clean W(110), C atom (in C5H15N2Si; bonded to 3 H and N; one of 4 alike) of reacted SiMe2(NMe2)2 (split into C5H15N2Si (on W) and CH3 (on W)), at a coverage of 0.88/nm²; RPBE ΔSCF on r2SCAN+rVV10 geometries (remark: not checked against measurements; other products may be lower; the hole is probably overscreened in this small cell; a charge-transfer final state, so the main line may lie higher); work-function-corrected C 1s BE shift (adsorbate-free surface Φ added) relative to C bonded to 3 H and N in gas-phase Me2Si(NMe2)2 -0.17 eV
OH-terminated α-cristobalite SiO2(101) bearing 4.9 single Si–OH groups per square nanometer, C atom (in a molecule with no bond to the surface; bonded to H, 2 C and Ru; C-C 1.41 to 1.42 Å, C-Ru 2.22 Å; one of 6 alike) of intact adsorbed (benzene)(1,3-cyclohexadiene)ruthenium, at a coverage of 0.61/nm²; HSE06 ΔSCF on r2SCAN+rVV10 geometries (remark: not checked against measurements); core-level C 1s binding-energy shift (relative to C bonded to H, 2 C and Ru in gaseous Ru(C6H6)(chd), a mean over 6 such atoms) 0.06 eV
bare (001) surface of monoclinic HfO2, C atom (bonded to 2 H, O and C; one of 4 alike) of intact adsorbed Si(OEt)4, at a coverage of 0.95/nm²; r2SCAN ΔSCF on r2SCAN+rVV10 geometries (remark: not checked against measurements; the surface is metastable, as it has a lower form; partly dissociated, with a bond stretched by over 18%; at best metastable, as a reacted form is lower); shift in C 1s binding energy relative to C bonded to 2 H, O and C in gas-phase Si(OEt)4 (TEOS) -0.03 eV; initial-state part of the C 1s shift (relative to C bonded to 2 H, O and C in gaseous Si(OEt)4) 1.08 eV; final-state (screening) part of the C 1s shift (relative to C bonded to 2 H, O and C in gaseous Si(OEt)4) -1.11 eV
hydroxylated β-Ga2O3(010), with 5.8 terminal OH and 5.8 bridging OH per nm², C atom (in C2H6Al; bonded to 3 H and Al; C-Al 1.99 Å) of the adsorbed product of the step O-H* + AlMe3 → O-AlMe2* + CH4, coverage 0.73 per nm²; r2SCAN ΔSCF on r2SCAN+rVV10 geometries (remark: not checked against measurements; the product may have lower forms); shift in C 1s binding energy from that of C bonded to 3 H and Al in gaseous trimethylaluminum (TMA) -1.54 eV; initial-state shift ΔE_init(C 1s) relative to C bonded to 3 H and Al in a free AlMe3 molecule -0.32 eV; final-state effect on the carbon 1s binding-energy shift relative to carbon bonded to 3 H and Al in gas-phase TMA -1.22 eV
fully CH3-functionalized Si(111), one CH3 per top-layer atom, C atom (in C2H4; bonded to 2 H and C, and to Si of the surface) of reacted C2H4 (turned into C3H7 (with CH3 from the slab, on Si)), at a coverage of 0.87/nm²; r2SCAN ΔSCF on r2SCAN+rVV10 geometries (remark: not checked against measurements; other products may be lower); ΔBE(C 1s) vs. C bonded to 2 H and C in C2H4(g) -2.82 eV; initial-state contribution to the C 1s core-level shift relative to C bonded to 2 H and C in gas-phase C2H4 -0.30 eV; C 1s final-state shift vs. C with 2 H and one C as nearest neighbors in C2H4 vapor -2.52 eV
bare Ir(111), C atom (bonded to 3 H and N; one of 8 alike) of intact adsorbed Ti(NMe2)4, coverage 0.98 per nm²; RPBE ΔSCF on r2SCAN+rVV10 geometries (remark: not checked against measurements); core-level C 1s binding-energy shift (relative to C bonded to 3 H and N in gaseous Ti(NMe2)4, a mean over 8 such atoms, after adding the adsorbate-free surface's work function) -0.20 eV
Ru(0001), with a full layer of H in fcc hollows, C atom (in a molecule with no bond to the surface; bonded to N and 2 C) of intact adsorbed aniline, coverage 0.99 per nm²; r2SCAN ΔSCF on r2SCAN+rVV10 geometries (remark: not checked against measurements; a charge-transfer final state, so the main line may lie higher); core-level C 1s binding-energy shift (relative to C bonded to N and 2 C in gaseous aniline, after adding the adsorbate-free surface's work function) -1.06 eV; final-state (screening) part of the C 1s shift (relative to C bonded to N and 2 C in gaseous aniline, after adding the adsorbate-free surface's work function) -1.85 eV
OH-terminated amorphous Al2O3 (7.2 OH nm⁻²), C atom (in a molecule with no bond to the surface; bonded to H, N and 2 C; one of 2 alike) of intact adsorbed SiH3(NiPr2), at a coverage of 0.90/nm²; PBEsol ΔSCF on r2SCAN+rVV10 geometries (remark: not checked against measurements; one small patch, and a learned potential made the glass; the surface is metastable, as it has a lower form); core-level C 1s binding-energy shift (relative to C bonded to H, N and 2 C in gaseous SiH3(NiPr2)) -0.53 eV
adsorbate-free (111) surface of CoSi2 with Si/Co/Si as its top three atomic layers, C atom (in C8H21N2Si; bonded to 2 H, N and C; one of 4 alike) of reacted SiH2(NEt2)2 (split into C8H21N2Si (on Co and Si) and H (on Co)), at a coverage of 0.91/nm²; RPBE ΔSCF on r2SCAN+rVV10 geometries (remark: not checked against measurements; other products may be lower); core-level C 1s binding-energy shift (relative to C bonded to 2 H, N and C in gaseous SiH2(NEt2)2, after adding the adsorbate-free surface's work function) -0.08 eV
clean TiN(100), C atom (in C2H6ClSi; bonded to 3 H and Si; one of 2 alike) of reacted SiMe2Cl2 (split into C2H6ClSi (on Ti) and Cl (on Ti)), at a coverage of 0.86/nm²; PBEsol ΔSCF on r2SCAN+rVV10 geometries (remark: not checked against measurements; other products may be lower; the hole is probably overscreened in this small cell); core-level C 1s binding-energy shift (relative to C bonded to 3 H and Si in gaseous SiMe2Cl2, after adding the adsorbate-free surface's work function) -3.39 eV
clean Ta(110), C atom (in C4F2; bonded to C, and to 4 Ta of the surface) of reacted hexafluorobutadiene (split into 4 × F (on Ta) and C4F2 (on Ta)), at a coverage of 0.81/nm²; RPBE ΔSCF on r2SCAN+rVV10 geometries (remark: not checked against measurements; other products may be lower); C 1s CLS (reference: C bonded to 2 F and C in C4F6 gas, adsorbate-free surface WF added) -7.96 eV
clean 4H-SiC (11-20), C atom (in C2H5; bonded to 3 H and C) of reacted ZnEt2 (split into C2H5Zn (on C and Si) and C2H5 (on Si)), at a coverage of 0.93/nm²; PBEsol ΔSCF on r2SCAN+rVV10 geometries (remark: not checked against measurements; other products may be lower); C 1s binding energy shift vs. C bonded to 3 H and C in gas-phase DEZ -0.20 eV
hexagonal La2O3 with a bare (0001) surface, C atom (bonded to H, 2 C and Hf; one of 5 alike) of intact adsorbed HfCp(NMe2)3, at a coverage of 0.83/nm²; r2SCAN ΔSCF on r2SCAN+rVV10 geometries (remark: not checked against measurements; a little less sure, as it converged slowly); C 1s XPS chemical shift vs. C bonded to H, 2 C and Hf in the free HfCp(NMe2)3 molecule -0.97 eV; screening contribution to the C 1s CLS vs. C bonded to H, 2 C and Hf in gas-phase CpHf(NMe2)3 -0.89 eV
clean Co(0001), C atom (bonded to H and 2 C, and to 2 Co of the surface; one of 2 alike) of intact adsorbed (benzene)(1,3-cyclohexadiene)ruthenium, at a coverage of 1.19/nm²; RPBE ΔSCF on r2SCAN+rVV10 geometries (remark: not checked against measurements; partly dissociated, with a bond stretched by over 18%); core-level C 1s binding-energy shift (relative to C bonded to H, 2 C and Ru in gaseous Ru(C6H6)(chd), C-C 1.42 to 1.43 Å, C-Ru 2.13 Å, after adding the adsorbate-free surface's work function) -0.75 eV
h-boron nitride (P6_3/mmc), interstitial H adjacent to a substitutional C impurity at the N site, at the measured lattice, charge 0, atom: C with 1 H at 1.11 Å and 3 B at 1.52 Å, part of the defect; r2SCAN ΔSCF (remark: such values missed their lab check); C 1s core-level binding energy shift relative to substitutional C on the N site in charge state -1 3.07 eV; C 1s BE shift due to initial-state effects, relative to the C-on-N defect at q = -1 2.61 eV; final-state contribution to the C 1s core-level shift relative to C on the N site in charge state -1 0.46 eV
OH-terminated amorphous InGaZnO4 (6.9 OH nm⁻²), C atom (bonded to 3 H and N; one of 6 alike) of intact adsorbed Ga(NMe2)3, at a coverage of 0.86/nm²; HSE06 ΔSCF on r2SCAN+rVV10 geometries (remark: not checked against measurements; one small patch, and a learned potential made the glass; the surface is metastable, as it has a lower form; a bond of the surface opens); core-level C 1s binding-energy shift (relative to C bonded to 3 H and N in gaseous Ga(NMe2)3) -0.34 eV
clean C54-TiSi2(001), C atom (bonded to 3 H and C; one of 8 alike) of intact adsorbed Ta(NtBu)(NEt2)3, at a coverage of 0.64/nm²; r2SCAN ΔSCF on r2SCAN+rVV10 geometries (remark: not checked against measurements; the thin slab distorts; the surface is metastable, as it has a lower form; partly dissociated, with a bond stretched by over 18%; at best metastable, as a reacted form is lower; a bond of the surface opens; the hole is probably overscreened in this small cell; a charge-transfer final state, so the main line may lie higher); core-level C 1s binding-energy shift (relative to C bonded to 3 H and C in gaseous Ta(NtBu)(NEt2)3, a mean over 8 such atoms, after adding the adsorbate-free surface's work function) -0.61 eV; final-state (screening) part of the C 1s shift (relative to C bonded to 3 H and C in gaseous Ta(NtBu)(NEt2)3, a mean over 8 such atoms, after adding the adsorbate-free surface's work function) -1.35 eV
clean Cu(111), C atom (bonded to H, O and 2 C; C-O 1.42 Å, C-C 1.52 Å) of intact adsorbed Ti(OiPr)4, at a coverage of 0.67/nm²; RPBE ΔSCF on r2SCAN+rVV10 geometries (remark: not checked against measurements; the hole is probably overscreened in this small cell; a charge-transfer final state, so the main line may lie higher); core-level C 1s binding-energy shift (relative to C bonded to H, O and 2 C in gaseous Ti(OiPr)4, after adding the adsorbate-free surface's work function) 0.87 eV
Si0.5Ge0.5(100)-(2×1), with one Cl on each dimer atom, C atom (in C4H10Ga; bonded to 3 H and C; one of 2 alike) of reacted GaEt3 (split into C4H10ClGa (with Cl from the slab, on Cl) and C2H5 (on Ge)), coverage 0.82 per nm²; PBEsol ΔSCF on r2SCAN+rVV10 geometries (remark: not checked against measurements; one random arrangement of the alloy; other products may be lower); C 1s core-level shift (CLS) referenced to the C atom with 3 H and one C as neighbors in an isolated GaEt3 molecule -0.31 eV
SiO2 on polar 4H-SiC surfaces, C atom (bonded to 1 P at 1.82 Å and 3 Si at 1.89 to 1.98 Å; bonded to the added P; 1.3 Å into the 4H-SiC from the interface at the Si face (0001) of 4H-SiC) at a Si dangling bond (backed by three C) with P in place of the Si (charge +1; spin moment 1 μB; 0.9 Å into the 4H-SiC from the interface at the Si face (0001) of 4H-SiC) in a stack; HSE06 ΔSCF (remark: atoms' shifts narrowly missed their lab check; one small model of the interface; the mean of any spin-split line); defect-induced shift in the C 1s binding energy of the same atom 1.47 eV
hydroxylated anatase TiO2(001) slab with 4.7 terminally bound OH per nm² of surface, C atom (bonded to 2 H and 2 C; one of 2 alike) of intact adsorbed BuOH, at a coverage of 0.78/nm²; HSE06 ΔSCF on r2SCAN+rVV10 geometries (remark: not checked against measurements; the real surface's full reconstruction is left out); core-level C 1s binding-energy shift (relative to C bonded to 2 H and 2 C in gaseous BuOH, a mean over 2 such atoms) -0.07 eV
pristine (110) facet of rutile-type SnO2, C atom (in C2H3O2; bonded to 2 O and C) of reacted acetic acid (split into C2H3O2 (on Sn) and H (on O)), at a coverage of 0.78/nm²; HSE06 ΔSCF on r2SCAN+rVV10 geometries (remark: not checked against measurements; other products may be lower; less sure, as electrons probably drifted into a level that the hole pulls down); ΔBE(C 1s) vs. C bonded to 2 O and C in AcOH(g) 0.17 eV
(-111)-oriented monoclinic ZrO2 after surface hydroxylation (4.5 × 10¹⁴ OH/cm² in bridging sites), C atom (in C7H10NZr; bonded to H, 2 C and Zr; one of 5 alike) of the adsorbed product of the step O-Zr(C5H5)(NMe2)2* → O-Zr(C5H5)(NMeCH2)* + HNMe2 (earlier: ZrCp(NMe2)3 binds at O-H and loses NMe2 as HNMe2), at a coverage of 0.75/nm²; HSE06 ΔSCF on r2SCAN+rVV10 geometries (remark: not checked against measurements; the product may have lower forms); C 1s core-level shift (CLS) vs. C bonded to H, 2 C and Zr in gas-phase ZrCp(NMe2)3 -0.56 eV
bare β-Si3N4(0001), C atom (bonded to H and 2 C, and to Si of the surface) of intact adsorbed hexafluoroacetylacetone (enol), coverage 0.67 per nm²; HSE06 ΔSCF on r2SCAN+rVV10 geometries (remark: not checked against measurements; the surface is metastable, as it has a lower form; at best metastable, as a reacted form is lower); C 1s CLS (ref. C bonded to H and 2 C in Hhfac gas) -0.94 eV
clean Mo(110), C atom (bonded to 3 H and C; C-C 1.52 Å) of intact adsorbed Hf(OEt)4, at a coverage of 0.65/nm²; RPBE ΔSCF on r2SCAN+rVV10 geometries (remark: not checked against measurements; a charge-transfer final state, so the main line may lie higher); core-level C 1s binding-energy shift (relative to C bonded to 3 H and C in gaseous Hf(OEt)4, 1.52 Å from its heavy neighbour, after adding the adsorbate-free surface's work function) -1.01 eV
bare θ-TaN(0001), ending in Ta, C atom (in CH3; bonded to 3 H, and to 3 Ta of the surface) of reacted SiMe3Cl (split into C2H6Si (on Ta), CH3 (on Ta) and Cl (on Ta)), coverage 1.12 per nm²; PBEsol ΔSCF on r2SCAN+rVV10 geometries (remark: not checked against measurements; the surface is metastable, as it has a lower form; other products may be lower); C 1s CLS (reference: C bonded to 3 H and Si in gaseous SiMe3Cl, adsorbate-free surface WF added) -0.58 eV
clean NiSi(010) slab (Miller indices referred to the Pnma cell with b shortest), C atom (bonded to H and 2 C, and to Si of the surface; one of 2 alike) of intact adsorbed CpH, at a coverage of 0.89/nm²; r2SCAN ΔSCF on r2SCAN+rVV10 geometries (remark: not checked against measurements; the thin slab distorts; the surface is metastable, as it has a lower form); core-level C 1s binding-energy shift (relative to C bonded to H and 2 C in gaseous CpH, C-C 1.35 to 1.49 Å, after adding the adsorbate-free surface's work function) -1.29 eV; initial-state part of the C 1s shift (relative to C bonded to H and 2 C in gaseous CpH, C-C 1.35 to 1.49 Å, after adding the adsorbate-free surface's work function) 1.03 eV; final-state (screening) part of the C 1s shift (relative to C bonded to H and 2 C in gaseous CpH, C-C 1.35 to 1.49 Å, after adding the adsorbate-free surface's work function) -2.32 eV